DFT results

r2SCAN predicts that AsBSi2 [I-42d, no. 122] has a lattice thermal conductivity along the a axis at 300 K from the Boltzmann transport equation with r2SCAN of 89.42 W/m-K, a κph(300 K) parallel to b from the Peierls–Boltzmann equation at the r²SCAN level of 89.42 W/m-K, a c-axis lattice thermal conductivity at 300 K from the Boltzmann transport equation with r2SCAN of 87.32 W/m-K, a phonon MFP at 50% of cumulative κL at 300 K from the Boltzmann transport equation with r2SCAN of 417.0 nm, a direction-averaged phonon thermal conductivity of the isotopically pure crystal at 300 K from the Boltzmann transport equation with r2SCAN of 90.98 W/m-K and a fractional four-phonon contribution to the inverse lifetime of heat-carrying phonons at 300 K from Boltzmann transport theory at the r2SCAN level of 4.6 %.
Boltzmann equation in r2SCAN+U, with Al's mass set to 55.9 predicts that Al3B4LaO12 [R32, no. 155] (temperature: 600, mass of: Al, mass: 55.9) has a fraction of κL due to wave-like tunneling at 600 K from the r2SCAN+U Boltzmann transport equation with one element's atomic mass altered of 18.10 %, a four-phonon scattering fraction for heat-carrying phonons at 600 K (BTE, r2SCAN+U, one element's mass changed) of 16.7 %, a phonon MFP at 50% κL accumulation at 600 K from the r2SCAN+U BTE with the atomic mass of one element modified of 9.3 nm, a κL along a at 600 K (r2SCAN+U BTE, one element's mass changed) of 4.35 W/m-K, a κ_lat,b(600 K) from r²SCAN+U BTE calculations with the mass of one atomic species changed of 4.35 W/m-K and a κL along c at 600 K (r2SCAN+U BTE, modified mass for one element) of 3.97 W/m-K.
r2SCAN gives the MgPd3Sn (151) surface [Cmcm, no. 63] a surface energy of 1.2 J m-2.
a fit to the RPA's screening (on r2SCAN's bands) predicts that In2K2Te3 [C2/m, no. 12] has a range-separation parameter μ of 1.09 Å⁻¹.
r2SCAN gives LaSn2 [Cmmm, no. 65] a compression modulus of 51 GPa.
phonons alone in r2SCAN, at 300 K gives C2Nb2V [R-3m, no. 166] (spin-orbit: if heavy) a phonon contribution to the electrical resistivity at 300 K of 18.08 uOhm cm and a 300 K mean free path of conduction electrons of 7.5 nm.
PBEsol gives the Ga3Mg3Zn (010) surface [C2/m, no. 12] a surface energy of 0.9 J m-2.
r2SCAN predicts that IrNi2 [Immm, no. 71] has a magnetization M of 0.8 μB/atom.
r2SCAN gives the (011) surface of Y2Se [Cmcm] a vacuum work function of 3.1 eV.
r2SCAN gives BiInS2 [P2_1/m, no. 11] a phonon MFP at 50% of cumulative κL at 300 K from the Boltzmann transport equation with r2SCAN of 11.3 nm and a r2SCAN four-phonon scattering fraction for heat-carrying modes at 300 K of 12.1 %.
r2SCAN predicts that As3Ga3Ti10 [P-62m, no. 189] has a shear elastic modulus of 82 GPa and an E-modulus of 206 GPa.
r2SCAN+rVV10 gives the (100) surface of Na3Cd2In9 [Immm] a vacuum work function of 3.9 eV.
G0W0@r2SCAN (with r2SCAN's spin-orbit coupling added) gives AgGaMgTe3 [Cm, no. 8] a smallest direct bandgap in single-shot GW (G₀W₀) with spin–orbit effects of 1.23 eV and a calculated direct QP gap minus fundamental QP gap (G_0W_0, SOC included) of 0.00 eV.
r2SCAN predicts that SmMn4Al8 [I4/mmm] has a mean atomic volume of 16 A^3/atom.
r2SCAN gives the MoRu7 (10-12) surface [P-6m2, no. 187] a surface energy of 3.2 J m-2.
r2SCAN gives the (103) surface of Y2AlGe3 [Pnma] a vacuum work function of 3.4 eV.